Calculated properties

Co₂Al₂WTi [Imm2], 1/1 superlattice by GGA-PBE -> calculated band gap 0.00 eV
cubic perovskite TaSrO₃ [Pm3̄m] by GGA-PBE -> calculated band gap 0.00 eV
ordered In₀.₅Ga₀.₅Te, two-dimensional structure, bilayer, 180° twist, Te on top of Te by PBEsol+D3(BJ) -> calculated band gap 1.13 eV
layered hexagonal aluminium nitride by HSE06@PBE -> calculated band gap 4.52 eV; vs lab value: AlN (hexagonal, P63mc): band gap = 6.28 eV (0 K)
Pb₂CGe [R3m] by WC -> calculated band gap 0.00 eV
Mg₂PbHgSe₄ [P3m1], 2/2 superlattice by HSE06@PBE -> calculated band gap 1.22 eV
Zn₃SSe₂ [I4̄m2] by TPSS -> calculated band gap 1.70 eV
ZrS₂ (zirconium(IV) sulfide), two-dimensional structure, double layer, interlayer rotation 180°, S at the Zr top site by LDA (VWN) -> calculated band gap 0.90 eV
ordered CdS₀.₂₅Se₀.₅Te₀.₂₅ [Pmmm] by r²SCAN -> calculated band gap 0.00 eV
GaSc₂N₃ [I4/mmm] by GGA-PBEsol -> calculated band gap 0.32 eV
ordered In₀.₅Al₀.₅As [R3m] by HSE -> calculated band gap 1.16 eV
WSTe, two-dimensional structure by LDA -> calculated band gap 1.26 eV
orthorhombic CaCl2 [Pnnm] by PBE0@PBE -> calculated band gap 7.95 eV; vs lab value: band gap = 10.5 eV (single crystal, XPS and quantum yield)
ordered GaSe₀.₅S₀.₅, two-dimensional structure by rSCAN -> calculated band gap 2.69 eV
ScLuLa₆ [Pmm2], 1/1 superlattice by r²SCAN -> calculated band gap 0.00 eV
Ti₂PbBaO₆ [Pmm2], 1/1 superlattice by HSE03 -> calculated band gap 2.79 eV